First-principles data

## elemental silicon, indium-carbon pair (In_Si–Cᵢ), charge 0, spin 1/2, about Cs symmetry, nucleus: Si with 1 C at 1.81 Å and 3 Si at 2.33 to 2.39 Å, 1.81 Å from the atom with the most spin
r2SCAN on HSE06 geometries results
remark: sensitive to the k-mesh
net spin on the atom (in its Voronoi cell): 0.011 electrons